tetragonal Sn₅CdO₆ (space group No. 99); r²SCAN+D3(BJ); formation energy: -1.30 eV per atom
Pb3CdSSe3 (space group R3m), +2% biaxial strain in the (0001) plane, other dimensions held; DFT-PBE; hole mass (harmonic mean over directions): 0.244 m_e; energy relative to the unstrained cell: 7.656 meV/atom; mean in-plane stress, positive in tension: 2.109 GPa